Within HSE06, Mg3Sn3S2Se4 (space group P-3m1) is found to have a density of states within about 0.4 eV of the Fermi level of 0.077 states/eV per atom.

Within r²SCAN, intermetallic Ta3W2Ru (space group P4/mmm) is found to have a resistivity from phonons at 300 K (in the basal plane) of 9.651 μΩ cm, a resistivity from phonons at 300 K (along c) of 12.91 μΩ cm, an electron-phonon coupling constant λ of 0.269 and an electrons' mean free path at 300 K of 13.36 nm.

Within PBEsol+D3, intermetallic SrMg2Bi2 (space group I4/mmm) ((001) plane strained biaxially by +2%) is found to have an energy relative to the unstrained cell of 4.862 meV/atom and a mean in-plane stress, positive in tension of 1.316 GPa.

copper indium germanide (Cu3In2Ge) (space group P6/mmm) was studied in MACE-MPA-0 (machine-learned potential), where its shear modulus (Hill average) equals 23.87 GPa, its Young's modulus (Hill average) equals 64.90 GPa, its elastic constant C11 equals 119.5 GPa, its elastic constant C12 equals 69.01 GPa, its elastic constant C13 equals 54.12 GPa and its elastic constant C33 equals 103.0 GPa.

Within PBEsol, Li2Ga2Se3Te (space group C2) ((010) plane strained biaxially by -1%) is found to have a calculated band gap of 2.0 eV.

ordered Sc0.5In0.5N (space group P-4m2) was studied in WC, where its calculated smallest direct gap equals 1.911 eV.

Within rigid-ion Morse (force field), Ca2ZnO3 (space group Pnma) (remark: without LO-TO splitting) is found to have a highest zone-center phonon of 662 cm⁻¹.

Within MACE-MPA-0 (machine-learned potential), Zn6HgSe3Te4 (space group R3m) (in the unit cell of Cd6HgSe3Te4) is found to have a lowest optical phonon at the zone centre (negative if imaginary) of 14.85 cm⁻¹.